Calculated properties

Task: estimate the r²SCAN result for WHfSi in P-62m.
Answer: formation enthalpy -0.54 eV/atom

Task: estimate the PBEsol result for Co3Cr in Pmmn (remark: doubtful).
Answer: formation enthalpy -0.03 eV/atom

Task: estimate the LDA result for SnCu4Sb in P4mm.
Answer: formation enthalpy -0.01 eV/atom

Q: What does MACE-MPA-0 (machine-learned potential) give for Ga2Cu4TiSc in P4/mmm?
A: The formation enthalpy is -0.15 eV/atom.

Task: estimate the PBEsol result for Cd4PbS5 in I4/mmm.
Answer: formation enthalpy -0.51 eV/atom

Q: What does MACE-MPA-0 (machine-learned potential) give for SnTaBa2O6 in P4/mmm?
A: The formation enthalpy is -2.70 eV/atom.

Q: What does SevenNet-l3i5 (machine-learned potential) give for B2 PuTe?
A: The formation enthalpy is -1.19 eV/atom.

Task: estimate the HSE06 result for ScZr4TiGe4 in P4/m.
Answer: formation enthalpy -0.88 eV/atom

Q: What does vdW-DF-cx give for HNiS2 in Pmn2_1 (remark: doubtful: it includes the strain energy of another functional's geometry)?
A: The formation enthalpy is -0.36 eV/atom.

Q: What does PET-OMat-S (machine-learned potential) give for CuNiPtSc in Pmmm?
A: The formation enthalpy is -0.64 eV/atom.

Q: What does r²SCAN+D3(BJ)-ATM+SOC give for AlZnSc2 in P4/mmm?
A: The formation enthalpy is -0.48 eV/atom.

Task: estimate the LDA result for Cr5Mo3 in P4/mmm.
Answer: formation enthalpy 0.09 eV/atom

Q: What does PET-OMat-S (machine-learned potential) give for NaBaCdP in P4/nmm?
A: The formation enthalpy is -0.37 eV/atom.

Q: What does PET-OMat-S (machine-learned potential) give for In2Pt3CuCe4 in Amm2?
A: The formation enthalpy is -0.84 eV/atom.

Q: What does SCAN+rVV10 give for V2Nb2B3 in C2/m (remark: doubtful: it includes the strain energy of another functional's geometry)?
A: The formation enthalpy is -0.41 eV/atom.

Q: What does r²SCAN give for Ge2PbS3 in P-3m1?
A: The formation enthalpy is -0.29 eV/atom.